When an O atom (neighbours Ga at 1.82 Å (which has 4 O), Ga at 1.84 Å (5 O), Zn at 2.10 Å (4 O)) in InGaZnO4 in the amorphous state (defect-free, quenched sample 2, 1 eV broadening, energy scale calibrated to ZnO's measured peak) is calculated with r²SCAN with a full core hole (remark: such values missed their lab check; a learned potential made the glass), the leading-edge position of the O K-edge XAS at σ_abs = 0.25 Mb is 532.55 eV, the centroid energy of the O K-edge absorption spectrum between 528 and 548 eV is 538.50 eV, the X-ray absorption peak energy E_p (O K edge, 1st of 3 peaks) is 534.7 eV, the photon energy of O K-edge absorption peak 2 of 3 is 538.2 eV and the O K-edge XANES peak position (peak 3 of 3) is 542.1 eV.
When gadolinium at the zirconium position (Gd_{Zr}) in zircon (ZrSiO4) is calculated with DD-RSH-CAM (remark: a lower state may be missing; a further charge may be stable; this method missed its lab check), the lowest value of q among the stable charge states is -1 e.
We ran transition-state theory on rev-vdW-DF2//r²SCAN+rVV10 on the etch step (*O)SiF3 + COF2(g) → *OCOF + SiF4(g) (COF2 breaking the last Si-O back bond; once the site has reacted with 1 HF) on α-quartz SiO2(0001) surface with 9.7 geminal OH groups per nm² (1.44 nm² cell) (remark: r2SCAN+rVV10 missed its lab check on barriers) and found that its log₁₀ of the barrier-crossing rate (s⁻¹ per free site) from the gas phase at 25 °C and 1 Torr is -44.7, its log₁₀ of the barrier-crossing rate (s⁻¹ per free site) from the gas phase at 250 °C and 1 Torr is -26.0, its log₁₀ of the barrier-crossing rate (s⁻¹ per free site) from the gas phase at 600 °C and 1 Torr is -15.8, its log10 of the elementary-step rate constant in s⁻¹ from the adsorbed state at T = 25 °C is -36.3 and its log10 of the elementary-step rate constant in s⁻¹ from the adsorbed state at T = 250 °C is -16.5.
We ran ωB97M-V//ωB97X-D3(BJ) on gaseous FeCp(CO)2 (name: dicarbonyl(cyclopentadienyl)iron) (remark: not checked against measurements) and found that its vertical ionization energy is 7.36 eV.
When the reaction Zn* + en(g) → Zn(en)* (en = ethylenediamine) at a top Zn atom (originally bonded to 4 F and 1 O) on (10-10) surface of fluorinated wurtzite-type ZnO, 11.9 F atoms/nm² (1.34 nm² cell) is calculated with ωB97M-V//r²SCAN+rVV10 (remark: not checked against measurements; the surface is metastable, as it has a lower form), the reaction energy of ligand uptake is -2.10 eV.
When the gas-phase reaction TeH(OEt) → Te + EtOH is calculated with ωB97M-V//PBE0-D3(BJ) (remark: not checked against measurements; spin-orbit coupling is treated only roughly), the ΔH_298K for the reaction is 38.8 kJ mol⁻¹, the reaction free energy at 298 K and 1 bar is 5 kJ mol⁻¹, the reaction free energy at 500 K and 1 bar is -19 kJ mol⁻¹ and the reaction free energy at 700 K and 1 bar is -42 kJ mol⁻¹.
We ran rev-vdW-DF2 on r²SCAN+rVV10 geometries on the reaction Si-CH3 + H2S → Si-SH + CH4 of one molecule with one Si-CH3 bond in hydrogenated amorphous silicon carbonitride (SiCN:H) with 39% H (modelled as Si36N22C28H54) (at one 1.88 Å bond picked for a low transition state, with the attacked Si bonded to 1 N and 3 C, and the leaving C to 3 H and 1 Si at angles of 106°, 112° and 116° to the bond) (remark: barely checked against measurements; the glass is a bond-switching model; probably about 0.2 eV too low, to judge by coupled cluster on molecules) and found that its transition-state energy relative to the gas-phase molecule and pristine glass is 1.49 eV and its activation energy relative to the molecule's lowest-energy state next to the bond is 1.87 eV.
We ran r²SCAN-D4//ωB97X-D3(BJ) on gaseous Co(NMe2)⁺ (quartet, cation of: (dimethylamido)cobalt) (remark: the doublet is spin-contaminated, so the true gap may differ much) and found that its E_el(doublet) − E_el(quartet) is 0.34 eV.